Computed values

1. C2/c SrSiO3(100) on Fm-3m TbN(100), fit 2: r²SCAN+rVV10 interfacial work of separation 0.676 J m⁻², minimum atom–atom distance between film and substrate 2.39 Å, interfacial dipole -1.44 eV
2. fcc Al (111) on an AuCu3-type TmIn3 (111) substrate: r²SCAN+rVV10 interfacial work of separation 1.50 J m⁻², minimum atom–atom distance between film and substrate 2.78 Å, V_CPD -0.0662 eV
3. C15 YRh2 (110) on a monoclinic ZrSe3 (001) substrate: r²SCAN+rVV10 (remark: this method failed a lab check: work of separation) interfacial work of separation 2.05 J m⁻²
4. Ti (0001) on top of C-terminated Ti3AlC (001) (antiperovskite type): r²SCAN+rVV10 interfacial work of separation 4.00 J m⁻², Wad (capped at 2γ_metal) 4.00 J m⁻², Young contact angle θY 48.4 °, separation between the metal and substrate slabs 1.78 Å